Task: estimate the r2SCAN+rVV10 result for LiRhNiIn (F-43m).
Answer: cell volume per atom 13.8 Å³ per atom